{"compound": "amorphous InGaZnO4 (cooled at 270 K/ps)", "system": "O atom (bonded to 1 In and 2 Ga at 1.87 to 2.15 Å), defect-free, quenched sample 8", "method": "r²SCAN", "remark": "such values missed their lab check; a learned potential made the glass", "quadrupole coupling C_Q of ¹⁷O [MHz]": 5.69, "field-gradient asymmetry η": 0.31}